Calculated properties

We ran r2SCAN+rVV10 on the etch step (*O)2SiF2 + H2(g) → (*O)SiHF2 + *OH (H2 breaking the Si-O back bond; once the site has reacted with 1 HF) on α-cristobalite SiO$_{2}$(101) slab terminated by 4.9 single Si–OH groups per nm² of surface (1.63 nm² slab model) (remark: charges from the smooth valence density) and found that its q$_{Bader}$(reacting Si) at the TS is 3.23 e and its q$_{Bader}$(reacting O) at the TS is -1.51 e.